Simulation summary

[HSE06 hybrid DFT] CuBr(110)/ZnGeAs2(110) (remark: this method missed its lab check): valence band offset ΔEv (positive if lower in ZnGeAs2) = -0.38 eV, conduction band offset ΔEc (positive if lower in ZnGeAs2) = 0.75 eV
[r²SCAN+rVV10] MoP(10-10)/Ge(100) junction: minimum interfacial distance = 2.31 Å, interface dipole = 0.98 eV
[r²SCAN+rVV10 with HSE06 band edges] CoPt(100)/tetragonal PbTiO3(100) stack (remark: this method failed a lab check: a barrier's change between two metals on one substrate): n-type SBH = 0.62 eV, p-type SBH = 2.24 eV
[r²SCAN+rVV10 with HSE06 band edges] NiTiO3(0001)/ZnTe(111)B: valence band offset ΔEv (positive if lower in ZnTe) = -1.83 eV, conduction band offset ΔEc (positive if lower in ZnTe) = 0.30 eV